Calculated properties

| formula | system | theory | remark | result |
|---|---|---|---|---|
| Si46N32C26H28 model of a-SiCN:H at 21 at% H | one Kr atom, site of lowest insertion energy in one supercell, nearest atom of the unperturbed glass 2.54 Å from its center, tightest contact Kr–H 2.60 Å, thermal motion neglected | r2SCAN+rVV10 | the glass is a bond-switching model | ω_harm of the guest (highest mode, fixed host) 70 1/cm; 2nd highest guest harmonic frequency in the frozen-host approximation 50 1/cm; 3rd highest harmonic frequency from the guest-only partial Hessian 30 1/cm |
| a-SiO2 | one H2O molecule, transition state at a single cell's bottleneck: centre to nearest atom of the empty glass 2.11 Å, shortest guest–glass separation H···O 1.79 Å | r2SCAN+rVV10 | a learned potential made the glass | 7th highest guest harmonic frequency in the frozen-host approximation 320 1/cm; 8th highest guest harmonic frequency in the frozen-host approximation 160 1/cm |
| hybrid organosilica glass (SiCOH) with CH2 substituted for one in four bridging oxygens (simulation cell Si32C16O48H32) | one Ar atom, transition-state geometry, one cell's bottleneck, ring composition 10 Si, 3 C, 7 O, center 1.68 Å from the nearest unperturbed host atom, shortest guest–host distance 2.31 Å (Ar–H) | r2SCAN+rVV10 | the glass is a bond-switching model | ω_harm of the guest (highest mode, fixed host) 230 1/cm; 2nd highest guest harmonic frequency in the frozen-host approximation 120 1/cm |
| Si40O40N18C10H14 model of amorphous SiOCN with 11 at.% hydrogen | one CO2 molecule, at one cell's bottleneck, in a ring of 8 Si, 1 C, 1 N and 6 O atoms, centred 1.93 Å from the nearest atom of the undisturbed glass, closest contact O to O 2.40 Å, at the transition state | r2SCAN+rVV10 | the glass is a bond-switching model; for the intact gas, which may also react with the glass | ω_harm of the guest (highest mode, fixed host) 2410 1/cm; 2nd highest guest harmonic frequency in the frozen-host approximation 1350 1/cm; 3rd highest harmonic frequency from the guest-only partial Hessian 630 1/cm; 4th highest guest harmonic frequency in the frozen-host approximation 610 1/cm; 5th highest guest harmonic frequency in the frozen-host approximation 370 1/cm; 6th highest guest harmonic frequency in the frozen-host approximation 240 1/cm |
| organosilicate glass (SiCOH) with two methyl groups to three Si (modelled as Si27C18O45H54) | one Ne atom, at one cell's lowest site, centred 3.18 Å from the nearest atom of the undisturbed glass, closest contact Ne to H 3.13 Å, at rest | r2SCAN+rVV10 | the glass is a bond-switching model | ω_harm of the guest (highest mode, fixed host) 40 1/cm; 2nd highest guest harmonic frequency in the frozen-host approximation 40 1/cm |
| fluorosilicate glass (SiOF) with 7 atomic percent fluorine (model composition Si36F8O68) | one NH3 molecule, saddle-point configuration in one cell's bottleneck window, ringed by 10 Si and 10 O, centered 1.72 Å from the nearest glass atom before guest insertion, minimum N–Si separation 2.00 Å | r2SCAN+rVV10 | the glass is a bond-switching model | 7th highest guest harmonic frequency in the frozen-host approximation 840 1/cm; 8th highest guest harmonic frequency in the frozen-host approximation 720 1/cm; 9th highest guest harmonic frequency in the frozen-host approximation 400 1/cm; 10th highest guest harmonic frequency in the frozen-host approximation 330 1/cm; 11th highest guest harmonic frequency in the frozen-host approximation 160 1/cm |
| amorphous Si4O5N2 | one H2O molecule, at one cell's bottleneck, in a ring of 8 Si, 4 N and 4 O atoms, centred 1.59 Å from the nearest atom of the undisturbed glass, closest contact H to O 1.38 Å, at the transition state | r2SCAN+rVV10 | a learned potential made the glass; for the intact gas, which may also react with the glass | ω_harm of the guest (highest mode, fixed host) 3410 1/cm; 2nd highest guest harmonic frequency in the frozen-host approximation 2750 1/cm; 3rd highest harmonic frequency from the guest-only partial Hessian 1660 1/cm; 4th highest guest harmonic frequency in the frozen-host approximation 1180 1/cm; 5th highest guest harmonic frequency in the frozen-host approximation 850 1/cm; 6th highest guest harmonic frequency in the frozen-host approximation 730 1/cm |
| P-doped silica glass (PSG, atomic P/Si = 1/8, Si32P4O74 supercell) | one CH4 molecule, saddle-point configuration at one model cell's migration bottleneck, inside a ring containing 9 Si, 1 P and 10 O, centre 2.12 Å from the nearest atom of the guest-free glass, minimum guest–host distance 2.07 Å (H–O) | r2SCAN+rVV10 | the glass is a bond-switching model | 13th highest guest harmonic frequency in the frozen-host approximation 220 1/cm; 14th highest guest harmonic frequency in the frozen-host approximation 210 1/cm |
| non-crystalline SiC hydrogenated to 42 at.% H (cell formula Si40C44H60) | one N2 molecule, transition state at a single cell's bottleneck: centre to nearest atom of the empty glass 1.63 Å, shortest guest–glass separation N···H 2.06 Å | r2SCAN+rVV10 | the glass is a bond-switching model; the top is approximate, as no saddle converged | ω_harm of the guest (highest mode, fixed host) 2470 1/cm; 2nd highest guest harmonic frequency in the frozen-host approximation 300 1/cm; 3rd highest harmonic frequency from the guest-only partial Hessian 230 1/cm; 4th highest guest harmonic frequency in the frozen-host approximation 180 1/cm; 5th highest guest harmonic frequency in the frozen-host approximation 160 1/cm |
| a-C:H (36 at.% H, C96H54) | one H2O molecule, static, min.-energy site, 1 cell, d(center–nearest atom) = 2.38 Å in pristine glass, min. contact d(H···H) = 2.19 Å | r2SCAN+rVV10 | the glass is a bond-switching model; for the intact gas, which may also react with the glass | ω_harm of the guest (highest mode, fixed host) 3780 1/cm; 2nd highest guest harmonic frequency in the frozen-host approximation 3620 1/cm; 3rd highest harmonic frequency from the guest-only partial Hessian 1600 1/cm; 4th highest guest harmonic frequency in the frozen-host approximation 530 1/cm; 5th highest guest harmonic frequency in the frozen-host approximation 370 1/cm; 6th highest guest harmonic frequency in the frozen-host approximation 190 1/cm |
| organosilicate glass (SiCOH) with CH3/Si = 1 (Si22C22O33H66 model) | one H2O molecule, transition state at a single cell's bottleneck: centre to nearest atom of the empty glass 1.41 Å, shortest guest–glass separation H···O 2.10 Å | r2SCAN+rVV10 | the glass is a bond-switching model | 7th highest guest harmonic frequency in the frozen-host approximation 180 1/cm; 8th highest guest harmonic frequency in the frozen-host approximation 170 1/cm |
| amorphous Si-O-C network in which 9% of the atoms are C and none are H (model stoichiometry Si42C10O64) | one CO2 molecule, site of lowest insertion energy in one supercell, nearest atom of the unperturbed glass 2.91 Å from its center, tightest contact C–O 2.93 Å, thermal motion neglected | r2SCAN+rVV10 | the glass is a bond-switching model; for the intact gas, which may also react with the glass | ω_harm of the guest (highest mode, fixed host) 2410 1/cm; 2nd highest guest harmonic frequency in the frozen-host approximation 1350 1/cm; 3rd highest harmonic frequency from the guest-only partial Hessian 640 1/cm; 4th highest guest harmonic frequency in the frozen-host approximation 640 1/cm; 5th highest guest harmonic frequency in the frozen-host approximation 120 1/cm; 6th highest guest harmonic frequency in the frozen-host approximation 80 1/cm |
| amorphous Si3N4 | one Ar atom, at one cell's bottleneck, in a ring of 5 Si and 5 N atoms, centred 2.03 Å from the nearest atom of the undisturbed glass, closest contact Ar to Si 2.40 Å, at the transition state | r2SCAN+rVV10 | a learned potential made the glass; bonds of the glass change | ω_harm of the guest (highest mode, fixed host) 360 1/cm; 2nd highest guest harmonic frequency in the frozen-host approximation 310 1/cm |
| carbon-doped oxide (SiCOH) with one CH3 for every three Si (amorphous Si30C10O55H30 model) | one H2 molecule, site of lowest insertion energy in one supercell, nearest atom of the unperturbed glass 3.01 Å from its center, tightest contact H–O 2.67 Å, thermal motion neglected | r2SCAN+rVV10 | the glass is a bond-switching model | ω_harm of the guest (highest mode, fixed host) 4370 1/cm; 2nd highest guest harmonic frequency in the frozen-host approximation 250 1/cm; 3rd highest harmonic frequency from the guest-only partial Hessian 180 1/cm; 4th highest guest harmonic frequency in the frozen-host approximation 180 1/cm; 5th highest guest harmonic frequency in the frozen-host approximation 140 1/cm |
| hydrogenated amorphous silicon carbonitride (SiCN:H) with 39% H (modelled as Si36N22C28H54) | one Xe atom, at one cell's lowest site, centred 2.96 Å from the nearest atom of the undisturbed glass, closest contact Xe to H 3.05 Å, at rest | r2SCAN+rVV10 | the glass is a bond-switching model | ω_harm of the guest (highest mode, fixed host) 50 1/cm; 2nd highest guest harmonic frequency in the frozen-host approximation 40 1/cm; 3rd highest harmonic frequency from the guest-only partial Hessian 20 1/cm |
| amorphous SiN:H containing 20 at.% hydrogen (modeled as Si44N62H26) | one Kr atom, activated complex at the bottleneck of one simulation box, ring composition Si6N6, nearest atom of the unperturbed glass 0.92 Å from the center, minimum guest–host separation r(Kr···H) = 2.26 Å | r2SCAN+rVV10 | the glass is a bond-switching model | ω_harm of the guest (highest mode, fixed host) 240 1/cm; 2nd highest guest harmonic frequency in the frozen-host approximation 200 1/cm |